{"compound": "monoclinic (P21/c) ZrO₂ with La on 6.25% of cation sites and H on 3.12% of anion sites", "system": "zero pressure, one Zr₃₀La₂O₆₂H₂ SQS", "method": "r2SCAN+rVV10", "effective coordination number of H": 2.9, "mean bond length of H [Å]": 2.089}